DFT results

r2SCAN meta-GGA run on AgHg (Pmma) finished: magnetization M = 0.0 μ_B/atom
DFT (PBEsol) run on SrAgBi (P63/mmc) finished: magnetization M = 0.0 μ_B/atom
r2SCAN meta-GGA run on Ca3(BO3)2 (R-3c) finished: magnetization M = 0.0 μ_B/atom
r2SCAN meta-GGA run on Ta3Be2 (P4/mbm) finished: magnetization M = 0.0 μ_B/atom
r2SCAN+rVV10 run on Hf(HPO3)2 (P-3) finished: magnetization M = 0.0 μ_B/atom
r2SCAN meta-GGA run on spinel CdIn2O4 (Fd-3m) finished: magnetization M = 0.0 μ_B/atom
r2SCAN+rVV10 run on MoSi2N4 (P63/mmc) finished: magnetization M = 0.0 μ_B/atom
r2SCAN+rVV10 run on Bi2ThO5 (R-3m) finished: magnetization M = 0.0 μ_B/atom
r2SCAN+rVV10 run on RbCl (Pm-3m) finished: magnetization M = 0.0 μ_B/atom
r2SCAN meta-GGA run on K2VO2(PO4) (P21212) finished: magnetization M = 0.0 μ_B/atom
r2SCAN meta-GGA run on IrTeSe (Pnma) finished: magnetization M = 0.0 μ_B/atom
r2SCAN meta-GGA run on MgRhSi (Pnma) finished: magnetization M = 0.0 μ_B/atom
r2SCAN meta-GGA run on Y3ThP4 (C2/m) finished: magnetization M = 0.0 μ_B/atom
r2SCAN meta-GGA run on TmYBC2 (I4mm) (remark: 4f moments left out) finished: magnetization M = 0.0 μ_B/atom
r2SCANh run on rocksalt CsH (Fm-3m) finished: magnetization M = 0.0 μ_B/atom
r2SCAN meta-GGA run on LiZnAlF6 (P-421m) finished: magnetization M = 0.0 μ_B/atom